{"formula": "CdHg2MgSe4", "sg": "Pm", "xc": "PBEsol", "bulk elastic modulus [GPa]": 50}
{"formula": "HgS4Te2Zn5", "sg": "R3", "xc": "Stillinger-Weber (force field)", "bulk elastic modulus [GPa]": 86}